Computed values

With HSE06 ΔSCF on r2SCAN geometries, we obtain for a vacancy on the aluminum sublattice in zinc-blende aluminum arsenide (charge -3, atom: Al with 4 As at 2.40 to 2.49 Å, 3.9 Å from the defect) (remark: such values missed their lab check, which had only other elements) a ΔEB(Al 2p) relative to the perfect crystal of -1.06 eV.

Calculations on substitutional calcium on the aluminum site in wurtzite aluminum nitride (charge -1, atom: Al with 4 N at 1.82 to 1.91 Å, 3.2 Å from the defect) with r2SCAN ΔSCF (remark: such values missed their lab check, which had only other elements) yield a ΔEB(Al 2p) relative to the perfect crystal of -0.69 eV, an initial-state contribution to the Al 2p core-level shift relative to the perfect crystal of -0.67 eV and a screening contribution to the Al 2p binding-energy shift with respect to the pristine crystal of -0.02 eV.

Calculations on the complex formed by substitutional nitrogen on the oxygen site and substitutional aluminum on the zinc site in InGaZnO4 (IGZO) (P2/m, no. 10) (Ga and Zn ordered in rows, charge 0, on the O site with 2 Ga at 1.89 to 1.90 Å and 2 Zn at 1.99 to 2.34 Å, atom: Al with 4 O at 1.82 to 1.93 Å and 1 N at 1.99 Å, part of the defect) with PBEsol ΔSCF on r2SCAN geometries (remark: such values missed their lab check, which had only other elements) yield an Al 2p core-level binding energy shift relative to substitutional Al on the Ga site in charge state 0 of -0.20 eV.

With HSE06 ΔSCF on r2SCAN geometries, we obtain for the complex formed by a vacancy on the oxygen sublattice and substitutional fluorine on the oxygen site in α-alumina (R-3c, no. 167) (charge -1, atom: Al with 3 O at 1.96 to 2.12 Å and 1 Al at 2.46 Å, 1.2 Å from the defect) (remark: such values missed their lab check, which had only other elements) a ΔEB(Al 2p) relative to the perfect crystal of -2.65 eV.

Calculations on an Al atom (bonded to 5 O at 1.74 to 1.98 Å; 2.2 Å from the defect's centre; 2.9 Å into the amorphous Al2O3 from the interface) at an O vacancy (charge +2; 5.1 Å into the amorphous Al2O3 from the interface) in a stack of amorphous InGaZnO4 capped with amorphous Al2O3 with HSE06 ΔSCF (remark: atoms' shifts narrowly missed their lab check; one small model of the interface; includes a wider rearrangement of the stack; the frozen core made Al's shifts 12% off in test molecules) yield a ΔBE(Al 2p) vs. the interior mean of defect-free amorphous Al2O3 of 1.16 eV.

Calculations on the complex formed by arsenic on a lattice site and aluminum on a lattice site in diamond-cubic germanium (Fd-3m, no. 227) (at the measured lattice, charge 0, atom: Al with 3 Ge at 2.44 to 2.45 Å and 1 As at 2.48 Å, part of the defect) with r2SCAN ΔSCF (remark: such values missed their lab check, which had only other elements; one k-point can split like atoms by about 0.3 eV) yield an Al 2p core-level binding energy shift relative to substitutional Al on the Ge site in charge state -1 of 0.62 eV, an initial-state Al 2p binding-energy shift with respect to the Al_Ge defect with charge -1 of 0.59 eV and a final-state contribution to the Al 2p core-level shift relative to Al on the Ge site in charge state -1 of 0.03 eV.

With LAK ΔSCF on r2SCAN geometries, we obtain for an Al atom (bonded to 5 O at 1.77 to 1.97 Å; 5.0 Å into the amorphous Al2O3 from the electrode's outer plane) in a stack of amorphous Al2O3 sandwiched between Mo(110) electrodes with 6.2 additional O atoms/nm² (remark: atoms' shifts narrowly missed their lab check; one small model of the interface; the stack has a lower, rebuilt form; the shift's zero is unsure by a few tenths of an eV; the frozen core made Al's shifts 12% off in test molecules) a ΔBE(Al 2p) vs. the mean in amorphous Al2O3 at 3–5.5 Å from the metal of 0.42 eV.

Calculations on an Al atom (bonded to 5 O at 1.85 to 1.92 Å; 0.8 Å into the amorphous Al2O3 from the interface) in a stack of a-Al2O3-coated ZnO(11-20) with HSE06 ΔSCF (remark: atoms' shifts narrowly missed their lab check; one small model of the interface; the frozen core made Al's shifts 12% off in test molecules) yield a ΔEB(Al 2p) referenced to the average line position inside the a-Al2O3 layer of 0.17 eV.